Simulation summary

LAK on r2SCAN geometries gives an O atom (bonded to 1 In, 1 Ga and 2 Zn at 1.93 to 2.20 Å) in a-InGaZnO$_{4}$ cooled at a rate of 270 × 10¹² K/s (defect-free, quenched sample 7) (remark: such values missed their lab check; a learned potential made the glass) an oxygen-17 quadrupolar coupling C_Q of 4.07 MHz.
DFT (r2SCAN) gives an O atom (bonded to 1 In and 3 Ga at 1.96 to 2.28 Å) in amorphous In-Ga oxide (In:Ga = 2:1) (defect-free, quenched sample 1) (remark: such values missed their lab check; a learned potential made the glass; the sign means little, as η is near 1) an oxygen-17 quadrupolar coupling C_Q of -1.87 MHz and a η$_{Q}$ of 0.91.
LAK on r2SCAN geometries gives an O atom (bonded to 2 Ga and 2 Zn; 2.68 Å from the defect) at an O vacancy holding two H (charge +2; as one H on metal and a hydroxyl; the missing O was bonded to 1 In, 1 Ga and 2 Zn; nearest metals Ga at 1.9 Å, Zn at 2.0 Å, Zn at 2.2 Å, In at 3.1 Å and Ga at 3.5 Å) in amorphous In-Ga-Zn oxide (In:Ga:Zn = 1:3:6) (remark: such values missed their lab check; a learned potential made the glass) an oxygen-17 quadrupolar coupling C_Q of -2.93 MHz.
HSE06 on r2SCAN geometries predicts that an O atom (bonded to 4 Zn at 1.94 to 2.21 Å) in amorphous Ga-Zn-O with Ga:Zn = 1:5 (defect-free, quenched sample 2) (remark: such values missed their lab check; a learned potential made the glass) has an oxygen-17 quadrupolar coupling C_Q of 2.61 MHz.
DFT (r2SCAN) predicts that an O atom (bonded to 1 Ga and 2 Zn; 3.86 Å from the defect) at an O vacancy holding two H (charge +2; as one H on metal and a hydroxyl; the missing O was bonded to 2 In and 2 Zn; nearest metals Zn at 1.8 Å, In at 2.1 Å, In at 2.4 Å, Zn at 3.0 Å and Ga at 3.4 Å) in amorphous In-Ga-Zn-O (In:Ga:Zn = 1:1:2) (remark: such values missed their lab check; a learned potential made the glass) has an oxygen-17 quadrupolar coupling C_Q of 4.51 MHz and a η$_{Q}$ of 0.76.
DFT (r2SCAN) gives an O atom (bonded to 1 In and 3 Zn; 3.00 Å from the defect) at an O vacancy holding two H (charge 0; as two H on metals; the missing O was bonded to 1 Ga and 2 Zn; nearest metals Zn at 1.8 Å, Zn at 1.9 Å, Ga at 2.4 Å, Zn at 3.3 Å and Ga at 3.3 Å) in amorphous In-Ga-Zn-O (In:Ga:Zn = 1:1:4) (remark: such values missed their lab check; a learned potential made the glass) an oxygen-17 quadrupolar coupling C_Q of 1.61 MHz and a η$_{Q}$ of 0.31.
HSE06 on r2SCAN geometries gives an O atom (bonded to 2 In and 2 Zn; 3.74 Å from the defect) at an O vacancy holding one H (charge +1; as H on metal; the missing O was bonded to 2 In and 2 Zn; nearest metals Zn at 1.8 Å, Zn at 2.3 Å, In at 2.5 Å, In at 2.6 Å and Zn at 2.8 Å) in amorphous In-Zn-O with In:Zn = 1:3 (remark: such values missed their lab check; a learned potential made the glass) an oxygen-17 quadrupolar coupling C_Q of -1.86 MHz.
LAK on r2SCAN geometries predicts that an O atom (bonded to 3 In and 1 Zn at 2.07 to 2.21 Å) in amorphous In-Ga-Zn-O (In:Ga:Zn = 5:1:3) (defect-free, quenched sample 2) (remark: such values missed their lab check; a learned potential made the glass) has an oxygen-17 quadrupolar coupling C_Q of -2.49 MHz.
HSE06 on r2SCAN geometries predicts that an O atom (bonded to 1 Ga and 2 Zn; 3.14 Å from the defect) at interstitial H (charge -1; as H on metal; nearest metals Zn at 1.7 Å, In at 1.8 Å, Ga at 2.8 Å, In at 3.2 Å and Zn at 3.2 Å) in amorphous In-Ga-Zn-O (In:Ga:Zn = 1:3:2) (remark: such values missed their lab check; a learned potential made the glass; the structure isn't a minimum in HSE06; usually not the lowest form at this charge) has an oxygen-17 quadrupolar coupling C_Q of 5.02 MHz.
r2SCAN with semicore states predicts that an O atom (bonded to 1 In and 3 Zn at 1.95 to 2.19 Å) in amorphous In-Ga-Zn-O (In:Ga:Zn = 4:2:3) (defect-free, quenched sample 6) (remark: such values missed their lab check; a learned potential made the glass) has an oxygen-17 quadrupolar coupling C_Q of -1.14 MHz.
HSE06 on r2SCAN geometries predicts that an O atom (bonded to 2 Ga and 2 Zn; 3.58 Å from the defect) at interstitial H (charge +1; as a hydroxyl; nearest metals Zn at 2.5 Å, In at 2.7 Å, Ga at 2.8 Å, Ga at 3.0 Å and In at 3.1 Å) in amorphous In-Ga-Zn-O (In:Ga:Zn = 3:1:2) (remark: such values missed their lab check; a learned potential made the glass; the structure isn't a minimum in HSE06) has an oxygen-17 quadrupolar coupling C_Q of 3.17 MHz.
HSE06 on r2SCAN geometries gives an O atom (bonded to 1 In and 2 Ga; 3.57 Å from the defect) at interstitial H (charge -1; as a hydroxyl; nearest metals Ga at 2.4 Å, Zn at 2.4 Å, Ga at 2.6 Å, In at 2.8 Å and Zn at 2.9 Å) in amorphous In-Ga-Zn oxide (In:Ga:Zn = 2:2:1) (remark: such values missed their lab check; a learned potential made the glass; it may ionize in a larger cell; metals trap two of the electrons, and in HSE06 such forms are almost never as stable as charge +1) an oxygen-17 quadrupolar coupling C_Q of 5.38 MHz.